1. monoclinic hafnium oxide [P2₁/c, monoclinic], Al at the Hf position neighboring Zr at the Hf position, charge 0, spin 1/2, about C1 symmetry, nucleus: Hf with 7 O at 2.02 to 2.29 Å, 2.29 Å from the atom with the most spin: r²SCAN on HSE06 geometries (remark: a lower, rearranged state exists; the isotropic part lacks core polarization) isotropic hyperfine coupling constant of ¹⁷⁷Hf -15.1 MHz, dipolar ¹⁷⁷Hf hyperfine coupling constant T (A∥ = a_iso + 2T) -0.76 MHz